W diffusion along the Σ13 (431)[-111] symmetric tilt grain boundary in bcc Mo was studied in PBEsol (remark: the same calculation in r2SCAN missed its lab check), where its migration barrier of the W_Mo–V_Mo complex in the [-111] direction equals 1.14 eV, its migration barrier of the W_Mo–V_Mo complex in the [2-57] direction equals 1.14 eV, its W interstitial/interstitialcy migration energy, [-111] direction equals 1.33 eV and its W interstitial/interstitialcy migration energy, [2-57] direction equals 1.33 eV.
Mg- and W-codoped o-HfO2 (Pca2₁), Mg at 3.12% and W at 3.12% of the cation sublattice (unstressed, a single quasi-random Hf30MgWO64 supercell, uniform P reversal in which polar and spacer layers trade places) was studied in r2SCAN (remark: the same calculation in r2SCAN+rVV10 missed its lab check; real films switch at far lower fields), where its E_c (intrinsic, max. path slope, forward) equals 18.5 MV/cm and its E_c,int from the path's maximum slope, backward direction equals 18.3 MV/cm.
Si on Zn's site next to a vacancy of Zn in wurtzite ZnO in P63mc (charge 0, C1 symmetry) was studied in r2SCAN (remark: further local modes may be missing), where its interatomic distance d_Si–O from the defect Si, averaged over 4 adjacent O atoms equals 1.657 Å and its total spin magnetic moment equals 0 Bohr magnetons.
the reaction SiH3N(CH3)2* → N(CH3)2* + SiH3* on Si-terminated TaSi2(10-12) precovered with 7.9 CH3 per nm² (supercell area of 1.53 nm²) was studied in rev-vdW-DF2 (remark: the layer has a lower arrangement that the search missed; the saddle has no imaginary mode on a rigid slab; the surface itself rearranges; the layer rearranges into a higher form than its reference, and a lower one may exist), where its N–Si distance in the transition state, breaking bond equals 2.88 Å, its net charge on the adsorbate at the saddle point (Bader partitioning) equals -1.21 e and its ZPE(TS) − ZPE(reactant state) equals -0.02 eV.
Within TASK on r2SCAN geometries, crystalline InGaZnO4 (R3m) at a substitutional P doping level of 1.4×10²¹/cm³ (In-site fraction 11.1%) (crystal with separate Ga and Zn layers, neutral dopants in a periodic supercell, undoped r2SCAN lattice parameters, C_s site symmetry, without SOC) (remark: not checked against measurements; another form is close in energy, and other methods may prefer it; the conduction band edge is ill-defined) is found to have a doping-induced shift of the lowest level of the split conduction band edge of -1.515 eV, a fraction of conduction-band-edge spectral weight in the lowest of the split levels of 22 %, a dopant-induced shift of the second-lowest CBM sublevel of 0.312 eV and a spectral weight of the second-lowest CBM-derived level of 75 %.
Within r2SCAN, Bi_Zr in zirconium(IV) carbide in Fm-3m is found to have a partial charge on bismuth from Bader analysis of 1.25 e, an atomic magnetic moment of bismuth of 0 Bohr magnetons, a V_rel of 7.4 Å^3 and a closest Bi-C contact of 2.46 Å.
near-interface Al_Si in the SiO2/Si3N4 system (1.1 Å deep in the a-SiO2 layer measured from interface 2, bonded to 1 N and 3 O) was studied in HSE06 (remark: one site in one model), where its net spin polarization N↑ − N↓ in charge state 0 equals 1 Bohr magnetons, its shortest bond distance from the Al atom, to a neighbouring O, charge state 0 equals 1.714 Å, its intrinsic atomic orbital (IAO) partial charge of Al in charge state 0 equals 1.33 e and its largest local magnetic moment by Hirshfeld analysis, on N, charge state 0 equals 0.60 Bohr magnetons.
The (O_S + P_S) complex in 2H-moly disulfide in P6_3/mmc (2H phase, experimental lattice constants, charge state -1, C_3v symmetry) was studied in HSE06, where its interatomic distance d_O–Mo from the defect O, averaged over 3 adjacent Mo atoms equals 2.053 Å and its interatomic distance d_P–Mo from the defect P, averaged over 3 adjacent Mo atoms equals 2.428 Å.
Within ωB97X-D3(BJ), the reactant complex of the gas-phase protolysis Hf(N(CH3)2)4 + (CH3)3CNH2 → Hf((CH3)3CNH)(N(CH3)2)3 + HN(CH3)2 (singlet) is found to have a H–N distance (bond formed in the reaction) of 2.69 Å and a hydrogen-nitrogen bond order from Mayer analysis for the bond that the reaction forms of 0.00.
Within RPBE//r2SCAN+rVV10, the reaction Sb(CH3)3(g) → Sb(CH3)2* + CH3* (dissociative adsorption; Sb(CH3)2 goes to the Ga atom and CH3 to the As atom) at the two atoms of one dimer (bare Ga and bare As) on bare GaAs (001) face with the α variant of the centered 4×4 reconstruction (at the center dimer of a dimer block, 1.28 nm² supercell) (remark: not checked against measurements) is found to have an E_ads before reaction (negative = bound) of -0.32 eV and an overall reaction energy, from the separated reactants to the product of -0.20 eV.
Within r2SCAN, Ir interstitial in a-SiOCN with 11% H (q = +1, average of the lowest-energy sites of the cells) (remark: this method missed its lab check; the glass is a bond-switching model) is found to have a first-neighbour distance of the Ir atom of 1.64 Å.
Within r2SCAN+rVV10//rev-vdW-DF2, the reaction IrCp(CO)2* → Ir(cyclo[CCHCHCHCH])(CO)2* + H* on Ir(111) precovered with 5.6 NH per nm² (1.61 nm² cell) (remark: the same calculation in rev-vdW-DF2 missed its lab check on clean surfaces' barriers; the layer has a lower arrangement that the search missed; counts from the reactant's rearranged layer; the top may be too high, as its layer is in a higher form than the reactant's; the search may have missed a lower arrangement of the layer; it binds differently on the clean surface) is found to have a ΔE_a,app (covered − clean), with gas-phase reference states of 1.98 eV.
Within r2SCAN, an In atom (neighbours O at 2.17, 2.21, 2.24, 2.25 and 2.26 Å; H at 1.85 Å; nearest metal Ga at 3.20 Å; 1.85 Å from the defect) at an O vacancy with one H 3.7 Å away (charge -1; as H on metal; the missing O was bonded to 4 In; the metals nearest to the vacant site are Ga at 1.7 Å, In at 1.7 Å, In at 1.8 Å, In at 3.2 Å and Zn at 3.6 Å) in amorphous multicomponent oxide with In, Ga and Zn cations in a mole ratio of 4:1:1 (remark: such values missed their lab check, which had only other elements; a learned potential made the glass; it may ionize in a larger cell; metals trap two of the electrons, and in HSE06 such forms are almost never as stable as charge +1) is found to have a ¹¹⁵In NQCC (C_Q) of 168 MHz and an asymmetry parameter η of the electric field gradient tensor of 0.72.
Within HSE06+D3(BJ)//r2SCAN+rVV10, Sb/MgO(100) (single adatom, bare surface) (adsorption only, no surface reaction) (remark: the same calculation in r2SCAN+rVV10 missed its lab check) is found to have a binding energy relative to the free atom (positive = bound) of 0.89 eV.
W on Si's site in 3C-SiC in F-43m (3C polytype, charge 0, spin 1, about Td symmetry, nucleus: Si with 4 C at 1.87 to 1.89 Å, 3.12 Å from the atom with the most spin, mean of 12 alike) was studied in DD-PBE0 on HSE06 geometries, where its site spin magnetisation (Voronoi-cell integration) equals 0.023 electrons.
Cu_Ga in cubic gallium monophosphide (charge 0, spin 1, about C3v symmetry, nucleus: Ga with 4 P at 2.34 to 2.37 Å, 3.8 Å from the atom with the most spin, mean of 3 alike) was studied in PBEsol on HSE06 geometries (remark: sensitive to the k-mesh; rough, as it's sensitive to the k-mesh; the isotropic part lacks core polarization), where its ⁶⁹Ga isotropic hyperfine coupling equals 5.28 MHz and its ⁶⁹Ga anisotropic hyperfine parameter b (A∥ = a + 2b) equals 2.22 MHz.
Within r2SCAN ΔSCF on r2SCAN+rVV10 geometries, a surface Zr atom (bonded to 6 O, and to N of the adsorbate; 1.0 Å below the adsorbate-free surface's top heavy atom) beside the adsorbed product of the step O-H* + Hf(NMe2)4 → O-Hf(NMe2)3* + HNMe2 on hydroxylated monoclinic ZrO2 (001) facet with 7.5 μ-OH groups per nm² (θ = 0.93 nm⁻²) (remark: its lab check passed, but had no case like this; the product may have lower forms; less sure for a transition metal in a compound) is found to have a Zr 3d5/2 binding energy shift relative to the substrate peak of -0.15 eV, an initial-state contribution to the Zr 3d5/2 core-level shift relative to the substrate peak of -0.16 eV and a Zr 3d5/2 core-level shift from the substrate line (final-state part only) of 0.01 eV.
gaseous BCl3(PMe3) (name: trichloro(trimethylphosphine)boron) was studied in binary-encounter-Bethe (BEB) theory on G0W0 levels//ωB97X-D3(BJ) (remark: not checked against measurements), where its electron collisional ionisation rate coefficient in a Maxwellian plasma with kT_e = 2 eV equals 6e-16 m³/s, its electron collisional ionisation rate coefficient in a Maxwellian plasma with kT_e = 3 eV equals 5.2e-15 m³/s, its electron collisional ionisation rate coefficient in a Maxwellian plasma with kT_e = 5 eV equals 3.5e-14 m³/s and its electron collisional ionisation rate coefficient in a Maxwellian plasma with kT_e = 10 eV equals 1.8e-13 m³/s.
V at an Cu site in a-Cu50Zr50 (averaged over the different sites) was studied in RPBE on r2SCAN geometries (remark: the same calculation in r2SCAN missed its lab check; a learned potential made the glass; only 1 site gave a value; sites were chosen for an easy hop of the host's atom), where its activation energy offset from copper self-diffusion by vacancy hopping (migration energy difference minus vacancy binding energy) equals -0.38 eV.
Within RPBE//r2SCAN+rVV10, the reaction SnH2* → Sn* + H2(g) (elimination from an adsorbed fragment; the group's H leaves with one of its own H atoms) bridging neighbouring atoms of two dimers in one row (Ge and Ge) on otherwise clean Ge(001)-2×1 (2.56 nm² cell) (remark: not checked against measurements; a state with two lone dangling bonds may have a lower, spin-polarized form; the surface rearranged as it relaxed) is found to have a reaction energy including product desorption of -0.14 eV, an E_rxn, adsorbed final state, no desorption of -0.10 eV and a desorption energy of the gas-phase product of -0.05 eV.
The (Hf_B + V_B) complex in c-boron nitride (at the energy minimum of the migration path) was studied in PBEsol (remark: not checked against measurements), where its lowest principal value of the elastic dipole tensor for q = -2, E_F = E_VBM (positive = expansive) equals 14.1 eV, its intermediate principal value of the force dipole tensor (elastic dipole, positive for dilation of the crystal) in the -2 charge state, E_F at the valence band top equals 44.6 eV and its highest principal component of the elastic dipole tensor, P_max (charge state -2, Fermi level at the valence band maximum, positive for expansion of the host) equals 55.4 eV.
Within r2SCAN on HSE06 geometries, the (Hf_Al + Y_Al) complex in 2H-aluminium nitride (charge 0, spin 1/2, about C1 symmetry, nucleus: N with 2 Al at 1.82 to 1.84 Å, 1 Hf at 2.02 Å and 1 Y at 2.19 Å, 2.02 Å from the atom with the most spin) (remark: in a test radical the isotropic part was over 25% off the all-electron value) is found to have an a_iso(¹⁴N) of 3.38 MHz and a ¹⁴N anisotropic hyperfine constant b (A∥ = a + 2b) of 1.91 MHz.
A Ga atom (bonded to 3 N at 1.95 to 1.97 Å; 1.7 Å from the defect's centre; 0.6 Å into the Al0.25Ga0.75N from the interface at the metal face (0001) of Al0.25Ga0.75N) at an N vacancy (charge +1; 1.2 Å into the amorphous Si3N4 from the interface at the metal face (0001) of Al0.25Ga0.75N) in a stack of Al0.25Ga0.75N/Si3N4 heterostructure formed on the polar surfaces of Al0.25Ga0.75N was studied in PBEsol ΔSCF on HSE06 geometries (remark: atoms' shifts narrowly missed their lab check; one small model of the interface), where its Ga 2p BE shift (reference: mean line position inside defect-free Al0.25Ga0.75N) equals 0.44 eV, its initial-state part of ΔE_B(Ga 2p) w.r.t. the mean E_B of interior sites in Al0.25Ga0.75N with the defect absent equals 0.75 eV and its screening part of ΔBE(Ga 2p) vs. avg. BE inside defect-free Al0.25Ga0.75N equals -0.31 eV.
Within HSE06-D3(BJ) on r2SCAN+rVV10 geometries, an antiparallel bilayer of GaSe-type AlSe on GaSe in AbbA CbbC stacking (bottom-up stacking notation, uppercase anions, strained into a commensurate 1×1 cell) (remark: not checked against measurements; sensitive to the layer spacing, which this method didn't relax) is found to have a ΔE relative to AbbA BaaB stacking of -1.36 meV per unit cell.
A C atom (bonded to 2 H and 2 F) of intact adsorbed CH2F2 on a-HfO2 functionalized with OH at 6.7 groups/nm² (θ = 0.84 nm⁻²) was studied in r2SCAN ΔSCF on r2SCAN+rVV10 geometries (remark: not checked against measurements; one small patch, and a learned potential made the glass), where its C 1s core-level shift excluding final-state screening (vs. C coordinated to 2 H and 2 F in CH2F2 gas) equals 0.21 eV.
gas-phase CH3OH activation by MoBr4 through oxidative addition to yield MoH(CH3O)Br4 was studied in transition-state theory with Eckart tunneling on ωB97M-V//ωB97X-D3(BJ) (remark: this method missed its lab check on rates; spin-contaminated; needs a change of spin, so may be far slower; may be far slower at low pressure), where its log10 of the high-pressure-limit rate constant (cm³ molecule⁻¹ s⁻¹) for the singlet pathway at 100 °C equals -44.1, its log10 of the high-pressure-limit rate constant (cm³ molecule⁻¹ s⁻¹) for the singlet pathway at 200 °C equals -37.7, its log10 of the high-pressure-limit rate constant (cm³ molecule⁻¹ s⁻¹) for the singlet pathway at 300 °C equals -33.5 and its log10 of the high-pressure-limit rate constant (cm³ molecule⁻¹ s⁻¹) for the singlet pathway at 400 °C equals -30.5.
Within rev-vdW-DF2, CH3CNC(CH)CH2 adsorbed on Al/Cu-terminated θ-CuAl2(101) (remark: this method missed its lab check) is found to have a ΔE_form with CH4, NH3 and H2 gases as the energy reference of 6.18 eV.
the reaction Al(CH3)3* → Al(CH3)2* + CH3* on Al-terminated γ-TiAl(110) precovered with 17.5 F per nm² (supercell area of 1.37 nm²) was studied in RPBE//rev-vdW-DF2 (remark: the layer has a lower arrangement that the search missed; the barrier may be too high, as the path starts above the reactants' lowest state; the surface itself rearranges; the search may have missed a lower arrangement of the layer; may include a further rebuilding of the surface; any barrier to entering the layer is left out), where its TS energy vs. gas-phase reactant equals 0.66 eV.
R-type (parallel) bilayer GaSe sliding from the AbbA BccB state to the AbbA CaaC state (ε_xx = ε_yy = +2%, atomic planes listed from the bottom, A/B/C for anions and a/b/c for cations) was studied in r2SCAN+rVV10 (remark: this method missed its lab check), where its width of a shear domain wall in the Frenkel–Kontorova model equals 4.29 nm.
Within B3LYP-D4/C-PCM, the first transition state in the aqueous cleavage of the Si-Si bond of SiH2-Si on an edge of a ten-atom cage cut from silicon and capped with H, as on a (100) face (a cluster model of silicon) by HF (3 further explicit waters, etchant at 1 mol/L, associative path; at this point: Si-F forms and 2 H transfers) is found to have a Si(central)–Si(leaving) bond length of 2.465 Å, a magnitude of the imaginary wavenumber of 447 cm-1, an incipient Si–F bond length of 1.924 Å and an entering group–reaction centre–leaving group angle of 173 deg.
Within optB88-vdW//rev-vdW-DF2, the surface reaction HCOOH_ads → CHOH_ads + O_ads on Ru(10-15) with 8.9 × 10¹⁴ cm⁻² of preadsorbed CO (supercell area of 1.35 nm²) (remark: the same calculation in rev-vdW-DF2 missed its lab check on clean surfaces' barriers; the barrier may be too high, as the path starts above the reactants' lowest state; the layer rearranges into a higher form than its reference, and a lower one may exist; the search may have missed a lower arrangement of the layer) is found to have a TS energy vs. gas-phase reactant of 0.56 eV and a ΔE_a,app (covered − clean), with gas-phase reference states of 1.10 eV.
a reaction intermediate of ScCl3 + Ga(CH3)3 → Sc(CH3)Cl2 + Ga(CH3)2Cl (ligand exchange, gas phase) (singlet state, old and new bonds both present) was studied in PBE0-D3(BJ)//ωB97X-D3(BJ) (remark: not checked against measurements), where its relative enthalpy at 298 K (vs. separated reactants) equals -122.9 kJ mol⁻¹.